Simulation summary

compound  symmetry  functional  refractive index in the long-wavelength limit  high-frequency dielectric constant  RI at 589 nm  long-wavelength Δn  optical anisotropy Δn (589 nm)  Abbe number Vd
Cs2Pb(CO3)2  R-3m  r²SCAN shifted to the HSE06 gap  1.73  3.01  1.76  0.152  0.165  40
PuCa₂NaF₈  I4/mmm  r²SCAN shifted to the HSE06 gap  1.48  2.20  1.49  0.012  0.012  82